Simulation summary

According to LC-ωPBE-D3(BJ)/SMD//B3LYP-D4, the Si(OSiH₃)₂(SiH₃)-H + H₂O₂ + HF reaction in water oxidizing the Si-H bond (cluster model of silicon's native oxide) (3 further explicit waters, etchant at 1 mol/L, its parts already together, multistep oxidation) (remark: this method missed its lab check; in ωB97M-V/SMD it lies below a neighboring minimum, so is no barrier from that side) has a G_rel of the Si–O bond-forming, H-transfer transition state TS1 (25 °C, zero at separated reactants) of 62.5 kJ/mol.

At the RPBE//rev-vdW-DF2 level, SiH₃SiH₂/NbSi₂(101̄2) (Si termination, CH₃ precoverage 7.8 nm⁻²) (1.53 nm² cell) (remark: the same calculation in rev-vdW-DF2 missed its lab check on clean surfaces; the surface itself rearranges; the layer rearranges into a higher form than its reference, and a lower one may exist; an adsorbed state may be short-lived; may include a further rebuilding of the surface; the clean surface was searched harder than the layer) shows a change in adsorption energy relative to the clean surface (positive = weaker binding) of 1.18 eV.

At the r2SCAN ΔSCF level, a tantalum-on-hafnium substitution paired with a silicon-on-hafnium substitution in ordered Hf₀.₅Zr₀.₅O₂ (space group No. 7) (polar orthorhombic phase, Hf and Zr in alternate (001) planes, charge -1, atom: Ta with 7 O at 1.93 to 2.19 Å, part of the defect) (remark: such values missed their lab check, which had only other elements; the frozen core may make Ta's shifts 10 to 20% too large) shows a Ta 4f BE shift due to initial-state effects, relative to the Ta-on-Hf defect at q = +1 of -0.87 eV.

At the HSE06 ΔSCF on r2SCAN geometries level, an indium-on-zinc substitution paired with a chlorine-on-selenium substitution in cubic ZnSe (charge 0, atom: In with 3 Se at 2.72 to 3.08 Å, 1 Zn at 2.74 Å and 1 Cl at 2.94 Å, part of the defect) (remark: such values missed their lab check, which had only other elements) shows an In 3d binding energy minus that of indium substituting for zinc in charge state +1 of -1.26 eV.

According to hybrid DFT (HSE06), a missing Si atom near the SiO₂/4H-SiC(11̄00) interface (1.9 Å into the 4H-SiC from interface 1, at a site bonded to 4 C) (remark: one site in one model; the defect moves or rebonds away from this site; its rebonding leaves an atom further out short of a bond; a broken-symmetry spin state; this method missed its lab check) has an E_vert(+1 → 0) − E_V in 4H-SiC of 2.39 eV, a reorganisation energy released in charge state 0 after vertical charge transition from +1 of 0.56 eV, an E_vert(0 → +1) − E_V in 4H-SiC of 1.36 eV, a reorganisation energy released in charge state +1 after vertical charge transition from 0 of 0.46 eV and a ΔQ (+1/0) of 2.2 amu^½ Å.

According to DFT (r2SCAN), an O atom (bonded to 3 In and 1 Ga; 2.53 Å from the defect) at an O vacancy holding one H (charge -1; as H on metal; the missing O was bonded to 2 In and 1 Ga; nearest metals Ga at 1.9 Å, In at 2.1 Å, In at 2.3 Å, In at 3.2 Å and Ga at 3.3 Å) in amorphous InGaO_x (In/Ga = 2/1) (remark: such values missed their lab check; a learned potential made the glass; metals trap two of the electrons, and in HSE06 such forms are almost never as stable as charge +1) has a ¹⁷O quadrupolar coupling constant C_Q of 2.39 MHz and an EFG asymmetry parameter η of 0.88.

At the r2SCAN+rVV10 level, the reaction Y* + 3 F* + SiH4(g) → Y vacancy + YHF2(g) + SiH3F(g) at a top Y atom (originally bonded to 3 O and 3 F) on fluorinated bixbyite Y2O3(111), with 3.1 F per nm² (1.94 nm² cell) (remark: this method missed its lab check on which materials etch) shows an overall energy of reaction per atom etched of 9.98 eV.

According to HISS + one-dimensional multiphonon theory with HSE06 coupling, Mg on Ga's site next to a vacancy of Ga in wurtzite GaN (space group P63mc) (net spin 1 μB at charge +1 and 0 μB at charge 0) (remark: from an extrapolated curve; such values missed their lab check badly, and real capture can be far faster) has a σ_p (direct multiphonon, 300 K, q = 0) of 9.3e-17 cm².

According to r2SCAN on r2SCAN+rVV10 geometries, a surface Hf atom (bonded to 6 O; 0.9 Å below the adsorbate-free surface's top heavy atom) beside reacted SiF4 (split into F3Si (on Hf and O) and F (on Hf)) on clean m-HfO₂(001) (coverage 0.95 per nm²) (remark: the surface is metastable, as it has a lower form; other products may be lower) has a ground-state QTAIM charge of Hf of 2.62 e and a Bader atomic charge q(Hf) in the core-hole final state, hole charge counted of 2.77 e.

According to r2SCAN+rVV10//rev-vdW-DF2, Al(CH₃)I₂ on Al-terminated ZrAl₃(110) with the ZrAl₃-type (D0₂₃) structure (remark: the same calculation in rev-vdW-DF2 missed its lab check; some starts fell apart, so it may be short-lived) has an adsorption energy, with more negative values meaning stronger binding of -2.08 eV and an E_form using solid Al and CH₄, HI and H₂ gases as references of -3.41 eV.

According to HSE06 ΔSCF on r2SCAN geometries, a Ga atom (with a share of the trapped electrons; neighbours O at 1.87, 1.89 and 2.07 Å; nearest metal Ga at 2.54 Å; 4.54 Å from the defect) at interstitial H (charge -1; as a hydroxyl; nearest metals Ga at 2.4 Å, Ga at 2.6 Å, Zn at 2.7 Å, Ga at 2.8 Å and Ga at 2.8 Å) in amorphous GaZnO_x (Ga/Zn = 1/1) (remark: not checked against measurements; a learned potential made the glass; metals trap two of the electrons; without the cell's charged background, about 0.2 eV higher per unit of positive charge) has a Ga 2p XPS binding energy shift vs. the mean over Ga atoms in the defect-free film of -0.32 eV.

According to RPBE, interfacial diffusion of Hf at the Rh(111)/α-quartz SiO₂(0001) coincidence interface with O termination (matched at 13:4 surface cells, rotated by 13.9°, SiO2 strained by -1.5% and -1.5%) (remark: the same calculation in r2SCAN missed its lab check; an idealized interface; metastable, as the host can rebuild around the defect) has a ΔE for moving the solute from its most stable bulk Rh site to the segregation site (negative = downhill) of -2.40 eV.